Simulation summary

compound & symmetry & theory & cell volume per atom [Å³ per atom] \\
\hline
tetragonal ZnTl$_2$F$_4$ & I4/mmm & r2SCAN+SOC & 16.7 \\
monoclinic ordered Mg$_{0.25}$Hg$_{0.25}$Zn$_{0.375}$Cd$_{0.125}$S & Pm & MACE-MPA-0 (machine-learned potential) & 23.4 \\
orthorhombic SnCdAsSb & I2$_1$2$_1$2$_1$ & AM05 & 31.4 \\
Nb3Se & Pm-3n & DFT-r2SCAN & 17.0 \\